| Crystal | Case | Functional | Remark | Result |
|---|---|---|---|---|
| unsupported (110) slab of rutile TiO2 (space group P42/mnm) containing 6 cation layers | 2×1 cell, bare, 2 Dy_Ti + 1 V_O per 38 Å² cell, dopants in the second cation layer | PBEsol on r²SCAN+rVV10 geometries | not checked against measurements | solution energy (taking up bixbyite Dy2O3 and giving off rutile TiO2) 0.432 eV per Dy; change on doping in the vacuum-level step (face near the dopants minus far face) 0.31 eV |
| a free-standing (101) film of 6 cation layers cut from tetragonal (P42/nmc) ZrO2 | indexed on a 3.6 × 3.6 × 5.2 Å cell, bare, doped with 2 Dy for Zr and 1 O vacancy per 45 Å² cell, dopants in the middle layers | PBEsol on r²SCAN+rVV10 geometries | not checked against measurements; the doped film is only metastable | solution energy (taking up bixbyite Dy2O3 and giving off monoclinic ZrO2) -0.204 eV per Dy; magnitude of the change on doping in the vacuum-level step 0.04 eV |